Within r²SCAN+rVV10, a single Ni atom adsorbed on clean InP(110) (remark: the adatom is metastable, as it's lower once it enters or rearranges the surface; it lies within the top layers, so is no ordinary adatom) is found to have a d(ad–P), shortest, most stable site of 2.21 Å, an elevation above the unadsorbed surface's outermost atom at the energetically lowest site of -0.85 Å, a Bader charge q in the most favorable site of 0.00 e and an unsigned Hirshfeld spin moment of the adatom in its ground-state adsorption site of 0.00 μB.